Simulation summary

Calculations on the reaction N-H* + SiH3(NSi2H6) → N-SiH2(NSi2H6)* + H2 (first ligand exchange) on β-Si3N4(0001), surface coverage 6.0 NH2 nm⁻² and 6.0 NH nm⁻² (1.50 nm² supercell) with HSE06-D3(BJ)//r²SCAN+rVV10 (remark: r2SCAN+rVV10 missed its lab check on barriers; includes a rearrangement after desorption) yield an overall kinetic barrier for reaction and desorption (largest cumulative climb between any state and a later one) of 1.12 eV.
Calculations on outward diffusion of B at the Al-terminated RuAl(100) surface (1.4 B atoms/nm², from its most stable site up to 2.15 Å deep to that on the surface) with rev-vdW-DF2 (remark: not checked against measurements; metastable, as a structure with a displaced host atom lies lower) yield an overall energy barrier without zero-point correction of 0.96 eV, a barrier zero-point correction ΔZPE of -0.01 eV and a frequency prefactor evaluated at 300 °C of 6.4e+12 s⁻¹.
With ωB97M-V//r²SCAN+rVV10, we obtain for the etch step *Ti + *OH + HF(g) → *Ti-F + H2O(g) (HF turning OH into H2O; once the site has reacted with 1 HF) on bare anatase TiO2(101) (1.16 nm² cell) (remark: not checked against measurements; a better way to the gas may need less; the barrier may be largely the molecule's release from another site) an overall barrier height with desorption, max(Ej − Ei) for state j after state i of 0.82 eV.
Calculations on the etch step (*Si)SiH2(OH) + H(g) → *Si• + SiH3(OH)(g) (H• breaking the last Si-Si back bond) on H-terminated Si(111) (one H per surface Si atom) (cell area 1.15 nm²) with HSE06-D3(BJ)//r²SCAN+rVV10 with a ωB97M-V cluster correction (remark: r2SCAN+rVV10 missed its lab check on barriers; a state may be no true minimum; no saddle was found; semilocal DFT tends to lower or remove radicals' barriers) yield an overall barrier height (greatest energy of any state above any preceding one, desorption steps included) of 0.28 eV.